Simulation summary

HISS run on regular Si-O bond near the interface of SiO₂ on Si₀.₇₅Ge₀.₂₅(001) strained to Si, 0.8 Å into the amorphous SiO2 from interface 1, total charge 0, reaction: among the atoms of Si-O + HCl, a step that breaks Cl-H and forms Si-Cl and O-H (remark: one path at one site in one model; not checked against measurements) finished: energy change of the reaction (products minus reactants) = 1.30 eV